First-principles data

perturbation theory (r2SCAN) gives tetragonal PbTiO3 [P4mm] (temperature: 300, bands: hse06, carriers: holes, doping: 19) an electronic permittivity, as AMSET was given it of 6.4.
DFT-r2SCAN predicts that CaAs3 [C2/m] has a mean absorption of a small sphere in water from 400 to 700 nm of 6.8 μm² per μm³.